Calculated properties

Ru3CuAl8 (Immm), (010) surface plane, 12.5-Å-thick slab
functional: MACE-MPA-0 (machine-learned potential)
surface energy σ: 1.5 J m-2

Li4OBr2 (I4/mmm), (100) surface plane, 9.7-Å-thick slab
functional: DFT (r2SCAN)
surface energy σ: 0.4 J m-2

MoPd2Si3 (Pmc21), (010) surface plane, 18.3-Å-thick slab
functional: DFT-PBEsol
surface energy σ: 2.8 J m-2

BaCuSn (C2/m), (110) surface plane, 16.6-Å-thick slab
functional: optPBE-vdW
surface energy σ: 0.8 J m-2

YHfNi2Al4 (Amm2), (010) surface plane, 8.1-Å-thick slab
functional: AM05
remark: doubtful: it includes the strain energy of another functional's geometry
surface energy σ: 2.1 J m-2

VO (P4/nmm), (001) surface plane, 8.9-Å-thick slab
functional: DFT (r2SCAN)
remark: doubtful: this method may have relaxed the cell to another structure than the given one
surface energy σ: 0.0 J m-2

CaY2Se4 (Imma), (110) surface plane, 14.5-Å-thick slab
functional: PET-OMAD-S (machine-learned potential)
surface energy σ: 0.4 J m-2

Ba2HfO4 (I4/mmm), (001) surface plane, 6.7-Å-thick slab
functional: DFT (LDA)
remark: doubtful: it includes the strain energy of another functional's geometry
surface energy σ: 0.8 J m-2